## Rh2MnSe4 (Fd-3m)
r2SCAN meta-GGA results
spacing between the uppermost valence band and the next one of like spin: 0.00 eV

## GaFeDy3Se7 (P63)
r2SCAN meta-GGA results
spacing between the uppermost valence band and the next one of like spin: 0.54 eV

## RuYbRa2O6 (Fm-3m)
r2SCAN meta-GGA results
spacing between the uppermost valence band and the next one of like spin: 0.00 eV

## OsInCa2O6 (P21/c)
r2SCAN meta-GGA results
spacing between the uppermost valence band and the next one of like spin: 0.13 eV

## PaMnBr6 (R-3)
r2SCAN+U+rVV10 results
spacing between the uppermost valence band and the next one of like spin: 1.81 eV
ΔE to VB top of opposite spin: 2.15 eV

## WK2Br6 (I4/m)
r2SCAN+U+rVV10 results
spacing between the uppermost valence band and the next one of like spin: 0.00 eV

## HfFeF6 (Immm)
r2SCAN+U results
spacing between the uppermost valence band and the next one of like spin: 2.19 eV

## PuFe2Cl8 (C2/m)
r2SCAN+U+rVV10 results
spacing between the uppermost valence band and the next one of like spin: 0.00 eV